Computed values

Sr2SnO4 (strontium orthostannate) (Cmce), Cr_Sn center by r2SCAN with HSE06 band edges → number of unpaired electrons in the +2 charge state 0.00, number of unpaired electrons in the +1 charge state 1, number of unpaired electrons in the 0 charge state 2, number of unpaired electrons in the -1 charge state 3
BaCaMgSbP (Cmc21), O on Sb's site by r2SCAN+rVV10 with HSE06 band edges → number of unpaired electrons in the +1 charge state 0.00, number of unpaired electrons in the 0 charge state 1
trirutile magnesium tantalate, Cl_O center, site 4f at 0.31 0.31 0 by r2SCAN with HSE06 band edges (remark: further charges may be stable) → number of unpaired electrons in the +1 charge state 0.00, number of unpaired electrons in the 0 charge state 1
pyrochlore La2Hf2O7 (Fd-3m), Hf vacancy by r2SCAN with HSE06 band edges → number of unpaired electrons in the +4 charge state 2, number of unpaired electrons in the +1 charge state 1, number of unpaired electrons in the 0 charge state 0.00, number of unpaired electrons in the -1 charge state 1, number of unpaired electrons in the -2 charge state 0.00, number of unpaired electrons in the -4 charge state 0.00